the OV⁰ defect in cubic SiC at a strain of (0, 0, −2)% was studied in r2SCAN with broken-symmetry determinants, where its zero-spin state above the triplet equals 0.19 eV.

diamond NV⁻ (back-site Ge) at strain ε = (−1.5, −1.5, 0)% was studied in r2SCAN energies of spin-polarised determinants, where its zero-spin state above the triplet equals 0.22 eV.

OV⁰ in 3C-SiC at (+0.4, +0.4, 0)% strain was studied in r2SCAN with broken-symmetry determinants, where its zero-spin state above the triplet equals 0.21 eV.